Simulation summary

compound, space group, method, work function φ [eV]
MnFeAl4(110) surface, "P4/mmm, tetragonal", r2SCAN, 4.35